Computed values

compound & space group & system & functional & remark & surface energy [J/m²] \\
\hline
Cu$_{4}$Si & I4/m, tetragonal & (110)-oriented surface, film thickness 11.9 Å & PET-OMat-S (machine-learned potential) & - & 1.58 \\
potassium metatantalate (KTaO$_{3}$) & C2/c, monoclinic & (001)-oriented surface, film thickness 10.5 Å & HISS & doubtful: it includes the strain energy of another functional's geometry & 0.65 \\
orthorhombic palladium monogermanide & - & (110)-oriented surface, film thickness 9.1 Å & PET-OMAD-S (machine-learned potential) & - & 1.30 \\
LaBrI$_{2}$ & P2$_{1}$/m, monoclinic & (110)-oriented surface, film thickness 11.6 Å & DFT-PBEsol & - & 0.25 \\
PdNiZnIn & F$\bar{4}$3m, cubic & (110)-oriented surface, film thickness 8.7 Å & GAM & - & 1.11 \\
NbW$_{3}$ & Fm$\bar{3}$m, cubic & (110)-oriented surface, film thickness 6.7 Å & WC & doubtful: it includes the strain energy of another functional's geometry & 3.56 \\
ScNbSi & P4/nmm, tetragonal & (100)-oriented surface, film thickness 9.6 Å & BLYP & doubtful: it includes the strain energy of another functional's geometry & 1.63 \\
bismuth orthoniobate (BiNbO$_{4}$) & Cmc2$_{1}$, orthorhombic & (110)-oriented surface, film thickness 3.8 Å & hybrid DFT (HSE06) & - & 0.31 \\